r2SCAN+U gives Cd1 Fe1 Mo2 O8 (space group I-4, #82) an energy above the convex hull of competing phases of 42 meV per atom.

r2SCAN predicts that Co1 H5 Na2 (space group P4/mmm, #123) has an energy above the convex hull of competing phases of 25 meV per atom.

r2SCAN predicts that BaZn4SiP2 (space group P4/mmm) has an energy above the convex hull of competing phases of 84 meV per atom and an electronic density of states at the Fermi level N(EF) of 0.12 per eV per atom.

r2SCAN+U gives Er2Cr4O15 (space group P-3) an energy above the convex hull of competing phases of 22 meV per atom.

r2SCAN+U+rVV10 predicts that Br2 Cl4 Tc1 V1 (space group C2, #5) has an energy above the convex hull of competing phases of -25 meV per atom.

r2SCAN+D4 gives H7 N1 Si1 (space group R3m, #160) an energy above the convex hull of competing phases of 120 meV per atom.

r2SCAN+rVV10 predicts that Cl4 La2 O2 Zn1 (space group P-4m2, #115) has an energy above the convex hull of competing phases of 42 meV per atom.

r2SCAN predicts that In1 Na5 S4 (space group I222, #23) has an energy above the convex hull of competing phases of 44 meV per atom.

r2SCAN+rVV10 predicts that Cl1 I1 Pd1 (space group Pca21, #29) has an energy above the convex hull of competing phases of 28 meV per atom.

r2SCAN+rVV10 predicts that Cd1 Cs2 I4 (space group Cmc21, #36) has an energy above the convex hull of competing phases of 67 meV per atom.

r2SCAN+rVV10 predicts that Br1 O3 Rb1 Sb2 (space group Fmm2, #42) has an energy above the convex hull of competing phases of 28 meV per atom.

r2SCAN+U gives Ca1 F5 Na1 V1 (space group C2/m, #12) an energy above the convex hull of competing phases of 37 meV per atom.

r2SCAN predicts that As3 Hg2 Li5 Se12 (space group I-4, #82) has an energy above the convex hull of competing phases of 38 meV per atom.

r2SCAN+rVV10 gives Cl3 Co1 H4 N1 (space group P63, #173) an energy above the convex hull of competing phases of 1 meV per atom and a crystal binding energy relative to isolated atoms of 3.39 eV per atom.

r2SCAN predicts that Ge1 Ir1 Li1 (space group Fdd2, #43) has an energy above the convex hull of competing phases of 117 meV per atom and an electronic density of states at the Fermi level N(EF) of 0.08 per eV per atom.

r2SCAN+rVV10 gives Li1 Po1 Tl1 (space group Pnma, #62) an energy above the convex hull of competing phases of -1 meV per atom.

r2SCAN+rVV10 predicts that Bi1 Cs1 In1 Sb1 (space group Pc, #7) has an energy above the convex hull of competing phases of 28 meV per atom.

r2SCAN+U predicts that Cr1 F6 Nb1 (space group P-1, #2) has an energy above the convex hull of competing phases of 30 meV per atom.

r2SCAN+U predicts that Fe2 O5 V1 (space group C2/c, #15) has an energy above the convex hull of competing phases of 49 meV per atom.

r2SCAN+rVV10 gives Br6 Mn2 V1 (space group P2/m, #10) an energy above the convex hull of competing phases of 31 meV per atom.

r2SCAN+U predicts that FeOsCl6 (space group R-3) has an energy above the convex hull of competing phases of 71 meV per atom.

r2SCAN+D4 gives C2H6O2Se (space group P-1) an energy above the convex hull of competing phases of 261 meV per atom.

r2SCAN+U gives Fe1 O4 Rb1 Si1 (space group Pna21, #33) an energy above the convex hull of competing phases of -20 meV per atom.

r2SCAN+rVV10 predicts that Fe1 Li2 Te2 (space group Ibam, #72) has an energy above the convex hull of competing phases of 53 meV per atom.

r2SCAN+rVV10 gives Mn1 O2 Rb1 (space group Cmcm, #63) an energy above the convex hull of competing phases of 57 meV per atom.

r2SCAN+rVV10 gives Fe1 O6 Re1 Rh1 (space group P-421m, #113) an energy above the convex hull of competing phases of 16 meV per atom.

r2SCAN gives K2 Ni1 P2 (space group Cmcm, #63) an energy above the convex hull of competing phases of -35 meV per atom.

r2SCAN+rVV10 gives CaAlSiH (space group P3m1) an energy above the convex hull of competing phases of 4 meV per atom.

r2SCAN+rVV10 gives Cl1 Cs4 I3 (space group P4/mmm, #123) an energy above the convex hull of competing phases of 22 meV per atom.

PBE predicts that O3 Se1 Sr1 (space group P21/c, #14) has an energy above the convex hull of competing phases of -104 meV per atom.

r2SCAN gives B1 Na1 O6 Si2 (space group C2, #5) an energy above the convex hull of competing phases of 33 meV per atom.

r2SCAN+rVV10 gives Cl6 Cs1 Tc1 (space group R-3, #148) an energy above the convex hull of competing phases of 37 meV per atom and an electronic density of states at the Fermi level N(EF) of 0.42 per eV per atom.